Within PBEsol at r²SCAN's lattice, a defect pair of P on the Te site and H at an interstitial site in zinc telluride (charge state 0, C_3v symmetry) (remark: the defect has a further local mode, which wasn't calculated) is found to have a d(P–H) at the defect (64-atom host supercell, 1 k-point) of 1.452 Å.